Formula	Space group	Theory	Result
BNH5F	Cmc21	rev-vdW-DF2	calculated band gap 5.94 eV
Sr$_2$Pd$_4$As$_3$Sb	P$\bar{4}$m2, #115	r²SCAN+SOC	density of states within about 0.2 eV of the Fermi level 0.490 states/eV per atom